At the r2SCAN level, CsLaCo2Ni2Ge4 (P-4m2) shows a volume of 20.8 Å³/atom.